Simulation summary

[HSE06+D3(BJ)] sulfur vacancy with an added chlorine atom near the interface of amorphous SiO₂ deposited on monolayer MoS₂, distance to interface 1 = 1.5 Å, in 1L-MoS₂ (remark: one site in one model): spin-only total magnetic moment of the supercell, charge state +1 = 0.00 μB, nearest-neighbour distance of the Cl atom (Cl–Mo), q = +1 = 2.454 Å, q_IAO(Cl), charge state +1 = -0.07 e
[PBEsol on rescaled r2SCAN geometries] one carbon atom introduced into the amorphous Ti₄₇N₃₃O₂₀ structure, in one cell, at the highest saddle of the easiest endless path, with nearby atoms N 1.89, Ti 2.02, N 2.04, Ti 2.08, Ti 2.16, Ti 2.22, Ti 2.58 Å away, without zero-point energy (remark: not checked against measurements; a site's energy may be too low, if the glass itself settled; a most stable site has a host atom moved to another place, and a lower one may have been missed; an unconverged hop may be higher; for H in metallic glasses such barriers are mostly above the measured ones; a learned potential made the glass): diffusion activation energy E_D = 4.88 eV
[PBEsol ΔSCF on HSE06 geometries] fully strained Al₀.₂₅Ga₀.₇₅N epilayer on GaN(0001), N atom (bonded to 4 Ga at 1.98 to 2.13 Å and 1 Al at 2.21 Å; 4.9 Å from the defect's centre; 1.2 Å into the Al0.25Ga0.75N from the interface at the Ga face (0001) of GaN) at an N vacancy (charge +3; 6.1 Å into the Al0.25Ga0.75N from the interface at the Ga face (0001) of GaN) in a stack (remark: atoms' shifts narrowly missed their lab check; one small model of the interface; the alloy is an ordered stand-in): ΔE_B(N 1s) relative to the same atom in the defect-free system = 1.11 eV, N 1s initial-state shift referenced to the same atom without the defect = 1.24 eV, final-state relaxation contribution to the N 1s BE shift vs. the same atom with no defect = -0.13 eV
[DFT (r2SCAN)] In-Ga-Zn oxide (amorphous, 2:1:3 metal atomic ratio), O atom (bonded to 1 Ga and 2 Zn; to 1 In, 1 Ga and 2 Zn without the defect; 3.07 Å from the defect) at two interstitial H from a split H2 (charge 0; as one H on metal and a hydroxyl; the metals nearest to either H are Zn at 1.7 Å, Zn at 1.8 Å, Zn at 2.2 Å, In at 2.6 Å and In at 2.8 Å) (remark: such values missed their lab check; a learned potential made the glass): nuclear quadrupole coupling constant C_Q of ¹⁷O = 1.93 MHz, quadrupolar asymmetry parameter η_Q = 0.70
[PBEsol ΔSCF on HSE06 geometries] amorphous SiO₂ with an orthorhombic Hf₀.₅Zr₀.₅O₂(100) overlayer, O atom (bonded to 1 Si at 1.59 Å and 1 Hf at 2.03 Å with an angle of 119°; 2.6 Å from the defect's centre; 1.1 Å into the amorphous SiO2 from the interface) at an O vacancy with added N (charge +1; 0.6 Å into the orthorhombic Hf0.5Zr0.5O2 from the interface) in a stack (remark: atoms' shifts narrowly missed their lab check; one small model of the interface; the alloy is an ordered stand-in; includes a wider rearrangement of the stack; includes this model's interface dipole): oxygen 1s binding-energy shift relative to the mean line inside defect-free orthorhombic Hf₀.₅Zr₀.₅O₂ = 0.34 eV, initial-state part of the O 1s shift relative to the mean line inside the orthorhombic Hf₀.₅Zr₀.₅O₂ without the defect = -0.46 eV, final-state relaxation contribution to the O 1s binding energy shift relative to the average for atoms inside pristine orthorhombic Hf₀.₅Zr₀.₅O₂ = 0.80 eV
[optB88-vdW//rev-vdW-DF2] cleavage of N₂H₄* to 2 NH₂* on Ir(111) at 1.2 EtCp nm⁻² precoverage, lateral cell area: 1.61 nm² (remark: the same calculation in rev-vdW-DF2 missed its lab check on clean surfaces' barriers): intrinsic activation energy of the surface step, from the adsorbed reactant = 0.35 eV, reverse E_a relative to isolated adsorbed products = 1.39 eV
[PW6B95-D3(BJ)//ωB97X-D3(BJ)] Ta(CH₃O)₂F₃ + CH₃OH → Ta(CH₃O)₃F₂ + HF (gas-phase protonolysis) (remark: the same calculation in ωB97M-V missed its lab check on transition metals' reaction enthalpies): enthalpy change of the reaction at 298 K = 24.1 kJ mol⁻¹
[r2SCAN+rVV10] unsupported 6-cation-layer (100) slab cleaved from ferroelectric o-ZrO₂ (Pca21), polar axis: c, supercell: 1×2 (51 Å²), surfaces: bare, defects per supercell: 2 Sm_Zr + 1 V_O, dopant position: second cation layer (remark: not checked against measurements): E_sol(Sm), bixbyite Sm₂O₃ consumed, monoclinic ZrO₂ released = 0.580 eV per Sm, doping-induced change in the vacuum level difference (dopant-side surface minus opposite surface) = -0.43 eV
[r2SCAN molecular dynamics] initially bare Mo(110), then modified (added H: 14.3 per nm²), recoil ejection of Mo from the surface, kick along the outward normal to the Mo atom, which has 10 Mo-Mo and 3 Mo-H bonds to the surface and lies 1.08 Å below the highest atom, 0.84 nm² cell at 0 K, one trajectory after a recoil of 8.582 eV: force pulling the Mo atom back toward the surface at 134.97 fs = 0.95 eV/Å, force pulling the Mo atom back toward the surface at 176.77 fs = 0.46 eV/Å
[RPBE//rev-vdW-DF2] reaction SiH₂Cl₂* → SiHCl₂* + H* on Co/Si-terminated CoSi(100) precovered with 1.9 (EtCp) per nm², lateral cell area: 1.56 nm²: reverse E_a relative to isolated adsorbed products = 0.34 eV, TS energy vs. gas-phase reactant = -0.23 eV
[DFT (r2SCAN)] sapphire (aluminum oxide), C–Ga defect pair (C_Al–Ga_Al), charge +2, C1 symmetry, local vibrational mode: the 3rd highest of 3, mostly of atoms other than the defect's C: mode kinetic energy fraction on O at 1.30 Å from the defect C atom (higher value of 2 such neighbors) = 0.34, mode kinetic energy fraction on O at 1.30 Å from the defect C atom (lower value of 2 such neighbors) = 0.34, normalized kinetic energy distribution (KED) weight in the mode for a neighboring O atom 1.29 Å away from the defect's C = 0.32
[PBEsol on HSE06 geometries] ferroelectric orthorhombic hafnia, La–Ta defect pair (La_Hf–Ta_Hf), charge -3, spin 1/2, about C1 symmetry, nucleus: La with 8 O at 2.23 to 2.57 Å, part of the defect, 3.59 Å from the atom with the most spin (remark: the electron may be partly the host's own): Voronoi atomic spin population ρ = 0.003 electrons
[G0W0@ωB97X-D3(BJ)//ωB97X-D3(BJ)] gaseous GeMe3(OiPr), name: isopropoxytrimethylgermane: binding energy of occupied level 7, counted from the highest, with levels of like energy grouped = 14.0 eV, binding energy of occupied level 8, counted from the highest, with levels of like energy grouped = 14.4 eV, binding energy of occupied level 9, counted from the highest, with levels of like energy grouped = 14.8 eV, binding energy of occupied level 10, counted from the highest, with levels of like energy grouped = 15.4 eV, binding energy of occupied level 11, counted from the highest, with levels of like energy grouped = 17.2 eV, binding energy of occupied level 12, counted from the highest, with levels of like energy grouped = 19.1 eV
[r2SCAN ΔSCF] wurtzite gallium nitride (P6₃mc), F–Sc defect pair (F_N–Sc_Ga), charge +2, atom: N with 3 Ga at 1.94 to 1.96 Å and 1 Sc at 2.05 Å, 2.0 Å from the defect (remark: such values missed their lab check): N 1s XPS chemical shift relative to the defect-free host = 0.44 eV, initial-state term of ΔE_B(N 1s) (defective minus perfect crystal) = 0.43 eV, final-state contribution to the N 1s core-level shift relative to the perfect crystal = 0.01 eV
[rev-vdW-DF2] individual C atom on an uncovered RuAl(110) substrate (remark: not checked against measurements): adsorption energy relative to the free atom (negative = bound) = -7.532 eV
[r2SCAN+rVV10] single Nb atom adsorbed at a close-packed step of Rh(100) (remark: the program warned about an electronic state; the slab's magnetism may be an artefact): total-energy difference, adatom at the base of the step minus adatom on the terrace = -0.409 eV